Q: What does PBEsol ΔSCF on r2SCAN geometries give for a chlorine substitutional on oxygen in cuprite dicopper oxide (charge +1, atom: O with 4 Cu at 1.83 to 1.84 Å, 3.6 Å from the defect) (remark: such values missed their lab check)?
A: The O 1s XPS chemical shift relative to the defect-free host is 0.53 eV.

Q: What does r2SCAN ΔSCF on HSE06 geometries give for an O atom (bonded to 1 H at 0.96 Å and 2 Al at 1.79 to 1.81 Å; bonded to the added H; 4.3 Å into the amorphous Al2O3 from the interface) at an O vacancy with added 2 H (charge +2; 1.4 Å into the amorphous Al2O3 from the interface) in a stack of amorphous InGaZn₄O₇ capped with amorphous Al₂O₃ (remark: atoms' shifts narrowly missed their lab check; one small model of the interface; includes a wider rearrangement of the stack; includes this model's interface dipole)?
A: The core-level shift (CLS) of O 1s from its mean binding energy inside the pristine (defect-free) amorphous InGaZn₄O₇ is 2.39 eV.

Task: estimate the r2SCAN ΔSCF result for an O atom (neighbours In at 2.07 Å (which has 5 O), In at 2.08 Å (6 O), In at 2.10 Å (5 O); 2.94 Å from the defect) at an O vacancy (charge +2; the missing O was bonded to 3 In; nearest metals In at 2.4 Å, In at 2.6 Å, In at 2.8 Å, In at 3.8 Å and In at 3.9 Å) in amorphous form of In₂O₃ (remark: not checked against measurements; a learned potential made the glass; without the cell's charged background, about 0.2 eV higher per unit of positive charge).
Answer: ΔBE(O 1s) relative to the O mean in the defect-free film 0.04 eV

Q: What does LAK ΔSCF on r2SCAN geometries give for an O atom (neighbours Ga at 1.88 Å (which has 4 O), Zn at 1.91 Å (5 O), In at 2.06 Å (5 O); 2.45 Å from the defect) at an O vacancy holding one H (charge -1; as H on metal; the missing O was bonded to 1 In, 1 Ga and 2 Zn; nearest metals Zn at 1.9 Å, Ga at 1.9 Å, In at 2.3 Å, Zn at 2.4 Å and Ga at 3.5 Å) in amorphous InGaZnO4 of low density (5.53 g/cm³) (remark: not checked against measurements; a learned potential made the glass; it may ionize in a larger cell; metals trap two of the electrons, and in HSE06 such forms are almost never as stable as charge +1; without the cell's charged background, about 0.2 eV higher per unit of positive charge)?
A: The ΔBE(O 1s) relative to the O mean in the defect-free film is -0.49 eV.

Q: What does r2SCAN ΔSCF on r2SCAN+rVV10 geometries give for an O atom (bonded to C, and to Zr of the surface) of intact adsorbed Mo(CO)6 on hydroxylated monoclinic ZrO₂(1̄11) surface (4.5 bridging OH/nm²) (adsorbed at an areal density of 0.75/nm²) (remark: not checked against measurements)?
A: The core-level O 1s binding-energy shift (relative to O bonded to C in gaseous hexacarbonylmolybdenum) is -0.68 eV, the initial-state part of the O 1s shift (relative to O bonded to C in gaseous hexacarbonylmolybdenum) is 0.36 eV and the final-state (screening) part of the O 1s shift (relative to O bonded to C in gaseous hexacarbonylmolybdenum) is -1.04 eV.

Task: estimate the r2SCAN ΔSCF result for an O atom (neighbours Ga at 1.84 Å (which has 4 O), Ga at 1.96 Å (5 O), Zn at 2.02 Å (4 O); 1.92 Å from the defect) at an O vacancy (charge +2; the missing O was bonded to 2 Ga and 1 Zn; nearest metals Ga at 1.9 Å, Ga at 2.0 Å, Zn at 2.2 Å, Zn at 3.1 Å and Ga at 3.2 Å) in amorphous Ga-Zn-O with Ga:Zn = 1:1 (remark: not checked against measurements; a learned potential made the glass; without the cell's charged background, about 0.2 eV higher per unit of positive charge).
Answer: ΔBE(O 1s) relative to the O mean in the defect-free film 0.25 eV

Q: What does r2SCAN ΔSCF give for an O atom (of a hydroxyl; neighbours In at 2.17 Å (which has 6 O), In at 2.21 Å (6 O), In at 2.34 Å (6 O); H at 1.007 Å; 1.01 Å from the defect) at interstitial H (charge -1; as a hydroxyl; nearest metals In at 2.4 Å, In at 2.6 Å, In at 2.7 Å, In at 2.8 Å and Ga at 3.1 Å) in amorphous In-Ga-O with In:Ga = 2:1 (remark: a learned potential made the glass; metals trap two of the electrons, and in HSE06 such forms are almost never as stable as charge +1; without the cell's charged background, about 0.2 eV higher per unit of positive charge)?
A: The ΔBE(O 1s) relative to the O mean in the defect-free film is 1.32 eV.

Q: What does HSE06 ΔSCF on r2SCAN geometries give for a missing oxygen atom in corundum (aluminium oxide) (charge 0, atom: O with 4 Al at 1.86 to 1.96 Å, 2.5 Å from the defect) (remark: such values missed their lab check)?
A: The O 1s XPS chemical shift relative to the defect-free host is -0.01 eV.

Q: What does r2SCAN ΔSCF on r2SCAN+rVV10 geometries give for an O atom (in O4Ru; bonded to Ru, and to 2 Mo of the surface) of reacted RuO4 (split into O3Ru (on Mo) and O (on Mo)) on p(2×1)-O/Mo(110) (0.5 ML, threefold hollow) (adsorbed at an areal density of 0.89/nm²) (remark: not checked against measurements; other products may be lower)?
A: The O 1s CLS vs. Ru-bonded O in gas-phase RuO₄ (WF of the adsorbate-free surface added) is -4.13 eV, the initial-state O 1s chemical shift referenced to Ru-bonded O in the free RuO₄ molecule, after adding the surface's pre-adsorption work function is -1.12 eV and the final-state contribution to the O 1s core-level shift relative to O bonded to Ru in gas-phase RuO₄, with the work function of the adsorbate-free surface added is -3.01 eV.

Task: estimate the HSE06 ΔSCF on r2SCAN geometries result for an O atom (of a hydroxyl; neighbours Zn at 1.93 Å (which has 4 O), Zn at 2.05 Å (5 O), Zn at 2.06 Å (4 O); H at 0.984 Å; 0.98 Å from the defect) at interstitial H (charge +1; as a hydroxyl; nearest metals Zn at 2.3 Å, Zn at 2.6 Å, Zn at 2.6 Å, In at 2.7 Å and In at 2.8 Å) in amorphous indium gallium zinc oxide with an atomic ratio of In:Ga:Zn = 1:1:2 (remark: a learned potential made the glass; without the cell's charged background, about 0.2 eV higher per unit of positive charge).
Answer: ΔBE(O 1s) relative to the O mean in the defect-free film 1.28 eV

Q: What does LAK ΔSCF on r2SCAN geometries give for an O atom (neighbours Zn at 2.02 Å (which has 3 O), Zn at 2.10 Å (4 O), Zn at 2.11 Å (5 O), In at 2.17 Å (5 O); 2.53 Å from the defect) at an O vacancy holding two H (charge 0; as two H on metals; the missing O was bonded to 1 In and 3 Zn; nearest metals Zn at 2.1 Å, Zn at 2.1 Å, Zn at 2.3 Å, In at 2.3 Å and Zn at 3.2 Å) in amorphous In-Zn-O with In:Zn = 1:3 (remark: not checked against measurements; a learned potential made the glass)?
A: The ΔBE(O 1s) relative to the O mean in the defect-free film is -0.43 eV.

Task: estimate the PBEsol ΔSCF on HSE06 geometries result for an O atom (bonded to 3 Al at 1.77 to 1.82 Å; 1.4 Å into the amorphous Al2O3 from the interface) in a stack of amorphous Al2O3 on amorphous InGaZnO4 (remark: atoms' shifts narrowly missed their lab check; one small model of the interface; the band offset between the layers probably has the wrong sign).
Answer: oxygen 1s binding energy minus its average over the interior of the amorphous InGaZnO₄ layer 1.22 eV, initial-state O 1s CLS (vs. a-InGaZnO₄ interior average) -0.17 eV and O 1s binding-energy shift due to final-state effects (reference: average line inside the amorphous InGaZnO₄ film) 1.39 eV